DFT results

Q: What does PBE+D3(BJ) give for TaZr2TiSe8 in C2/m, #12?
A: The shortest distance from Se to its first shell of neighbours is 2.582 Å and the longest distance from Se to its first shell of neighbours is 2.664 Å.

Task: estimate the PBE+D3(BJ) result for W4S5Se3 in Pm.
Answer: shortest distance from Se to its first shell of neighbours 2.523 Å and longest distance from Se to its first shell of neighbours 2.530 Å